{"formula": "Cr5Ga", "sg": "Cmmm", "xc": "DFT (r2SCAN)", "plasma frequency [eV]": 0.77, "rms Fermi velocity [×10⁵ m/s]": 2.94, "resistivity times mean free path [×10⁻¹⁶ Ω m²]": 291, "lowest plasma frequency [eV]": 0.49, "highest plasma frequency [eV]": 1.13, "resistivity times mean free path along best axis [×10⁻¹⁶ Ω m²]": 176}
{"formula": "Na2Mg3Cl8", "sg": "R-3m", "xc": "DFT (r2SCAN)", "volume [Å³ per atom]": 23}
{"formula": "La4Co2Ag", "sg": "Cmcm", "xc": "DFT (r2SCAN)", "shear modulus [GPa]": 14.0, "Young's modulus [GPa]": 37.8, "Poisson ratio": 0.35, "density [g/cm³]": 6.98, "hydrostatic bulk modulus [GPa]": 42.2, "universal anisotropy index": 0.37}
{"formula": "La2Ag3Ga4Al", "sg": "P-4m2", "xc": "DFT (r2SCAN)", "interband ε2 (0.5 eV)": 72, "interband ε2 (0.75 eV)": 35, "interband ε2 (1 eV)": 24, "interband ε2 (1.25 eV)": 20, "interband ε2 (1.5 eV)": 22, "interband ε2 (2 eV)": 16}